DFT results

Within TASK on r²SCAN+rVV10 geometries, a shorted capacitor of polar (Pca21) ZrO2 (111) between Ru(0001) electrodes (6 cation planes thick, hcp Ru strained to fit the film, abrupt single-domain model, polarization counted from cubic fluorite, with 1/2 N added for each outermost cation at its top interface, polarized away from the top interface) (remark: not checked against measurements) is found to have a top-contact Schottky barrier for electrons minus that of the stoichiometric contact of 0.32 eV.
the TiN/Al0.67Sc0.33N/TiN stack in short circuit ((0001)-oriented wurtzite film, Ti-terminated (111) electrodes) (8 cation planes thick, ordered alloy with zigzag chains of the rarer cation, rock-salt TiN strained to fit the film, abrupt single-domain model, with Al in place of all the outermost cations at its top interface, polarized toward the top interface) was studied in TASK on r²SCAN+rVV10 geometries (remark: not checked against measurements; the electrode is strained by up to 5.6%), where its top-contact Schottky barrier for electrons minus that of the stoichiometric contact equals -0.04 eV.
Within PBEsol on r²SCAN+rVV10 geometries, a short-circuited TiN(111)/HfO2(001)/TiN(111) capacitor with a polar Pca2_1 film and Ti-terminated electrodes (8 cation planes thick, rock-salt TiN strained to fit the film, abrupt single-domain model, polarization counted from cubic fluorite, with 1/2 O removed for each outermost cation at its top interface, polarized toward the top interface) (remark: not checked against measurements; electrons in the film probably pin an interface's barrier) is found to have a top-contact Schottky barrier for electrons minus that of the stoichiometric contact of -0.75 eV.
Within TASK on r²SCAN+rVV10 geometries, a ferroelectric Pca2_1 Hf0.5Zr0.5O2(111) film sandwiched between Ru(0001) electrodes under short-circuit conditions (6 cation planes thick, ordered alloy, hcp Ru strained to fit the film, abrupt single-domain model, polarization counted from cubic fluorite, with Sr in place of all the outermost cations and 1 O removed for each outermost cation at its top interface, polarized toward the top interface) (remark: not checked against measurements; rough, as the potential in the film isn't linear) is found to have a top-contact Schottky barrier for electrons minus that of the stoichiometric contact of 0.65 eV.